| formula | functional | remark | activation energy in the easiest direction minus the bulk value [eV] | activation enthalpy of s·δ·D<sub>gb</sub> relative to volume diffusion, lowest-energy direction [eV] |
|---|---|---|---|---|
| W grain-boundary diffusion in the (11-23)[1-100] symmetric tilt GB of HCP Ru | DFT (PBEsol) | the same calculation in r2SCAN missed its lab check; may depend on the cell's width | -2.61 | -2.98 |